First-principles data

AlEt3 adsorbed on bare W(110), associative (non-dissociative) adsorption at 0.88 nm⁻² by vdW-DF2 (remark: at best metastable, as a reacted form is lower in r2SCAN+rVV10) => shortest bond from adsorbate Al to surface W 2.79 Å